Simulation summary

When Pb3Ti2SnO9 in Pm (+0.8% [010] uniaxial strain) is calculated with MACE-MPA-0 (machine-learned potential), the volume is 15 Å³/atom. When GdCr10Ga3C in Fmm2 is calculated with PBE+U, the volume is 14 Å³/atom.